Calculated properties

We ran hybrid DFT (HSE06) on Ti3FeRu5Si3 (Imm2, No. 44) (remark: doubtful: it includes the strain energy of another functional's geometry) and found that its mixing energy relative to TiFe2Si and TiRu2Si in the Fm-3m structure is 15.90 meV atom⁻¹.